| compound | case | theory | remark | ⁶⁷Zn NQCC (C_Q) [MHz] |
|---|---|---|---|---|
| amorphous InGaZnO4 of low density (4.75 g/cm³) | Zn atom (bonded to 4 O; 2.38 Å from the defect) at interstitial H (charge +1; as a hydroxyl; nearest metals Zn at 2.4 Å, Zn at 2.4 Å, Ga at 2.7 Å, In at 2.9 Å and Zn at 3.4 Å) | LAK on r2SCAN geometries | such values missed their lab check; a learned potential made the glass | 31.9 |